First-principles data

NdTa3O9 [P21/m] was studied in r2SCAN+rVV10 (remark: 4f levels left out), where its calculated Eg equals 3.84 eV.
Sc3Ir2 [I4/mmm] was studied in r2SCAN+rVV10, where its incompressibility equals 104 GPa.
Within r2SCAN+rVV10, Zr6ZnBi2 [P-62m] is found to have a net magnetization of 0.00 μB/atom.
Al2CS [P-3m1] was studied in DFT (r2SCAN), where its modulus of elasticity in shear equals 28 GPa and its E equals 69 GPa.